Computed values

| crystal | symmetry | theory | result |
|---|---|---|---|
| Pb2MoP3O11 | P2_1/c | r2SCAN+U | distance between the nearest phosphorus and oxygen atoms 1.51 Å; distance between the nearest molybdenum and oxygen atoms 2.09 Å; distance between the nearest lead and oxygen atoms 2.38 Å |
| Au4BaGe12 | Im-3 | r2SCAN meta-GGA | shortest Ge–Ge distance 2.46 Å; distance between the nearest gold and germanium atoms 2.59 Å; distance between the nearest barium and germanium atoms 3.45 Å |
| Bi2GaIn8 | Immm | r2SCAN meta-GGA | distance between the nearest indium and gallium atoms 2.97 Å; shortest In–In distance 3.05 Å; distance between the nearest indium and bismuth atoms 3.21 Å |
| ScMg2Rh | Cmcm | r2SCAN meta-GGA | distance between the nearest scandium and rhodium atoms 2.65 Å; distance between the nearest magnesium and rhodium atoms 2.71 Å |